compound & symmetry & system & theory & result \\
\hline
ScTaGa & P4/nmm, #129 & - & PBEsol & Hill shear modulus 31.91 GPa; modulus of elasticity (Hill average) 87.49 GPa; C11 143.5 GPa; C12 142.0 GPa; C13 57.49 GPa; C33 215.1 GPa \\
LiYPdSi & F-43m, #216 & - & PBEsol & C44 52.61 GPa; polycrystalline Poisson's ratio ν (Hill average) 0.314; longitudinal acoustic velocity (polycrystalline average) 5.258 km/s; vt (polycrystal) 2.739 km/s; θD from the mean sound velocity 360.4 K \\
IrRhCdGa & F-43m, #216 & - & r2SCAN & density of states N(E) averaged over approximately EF ± 0.2 eV 0.285 states/eV per atom; mean Fermi speed 8.053 10⁵ m/s \\
Fe2CoPt6Ni3 & C2/m, #12 & - & PBEsol & net spin moment 1.1 μ_B/atom \\
ordered W0.75Mo0.25Si2 & P4/mmm, #123 & - & AM05 & density of states N(E) averaged over approximately EF ± 0.4 eV 0.112 states/eV per atom \\
In4NP2As & Pm, #6 & - & MACE-MPA-0 (machine-learned potential) & highest zone-center phonon frequency of the computed cell 459.8 cm⁻¹ \\
BaIn2 & P6/mmm, #191 & - & HSE06 & B0 31 GPa \\
MnPd2Pb & Fm-3m, #225 & biaxial ε∥ = -1.2%, (001) plane & LDA & net spin moment 1.0 μ_B/atom \\
ZnInGaTe4 & I-4, #82 & - & r2SCAN & computed band gap Eg 1.0 eV \\
AgAsN2 & I-42d, #122 & - & optB88-vdW & Hill shear modulus 39.84 GPa; modulus of elasticity (Hill average) 107.5 GPa; C11 170.3 GPa; C12 97.37 GPa; C13 99.79 GPa; C33 138.5 GPa \\
Ag4AuSn & C2, #5 & - & r2SCAN & a-axis lattice constant 8.990 Å; lattice parameter b 5.032 Å; lattice constant c 5.660 Å; ρ_calc 11.33 g cm⁻³; mean nearest-neighbour distance 2.910 Å; β angle of the conventional unit cell 121.2 ° \\
GaAl2InAs2PSb & Pm, #6 & - & LDA & formation energy per atom -0.3 eV per atom \\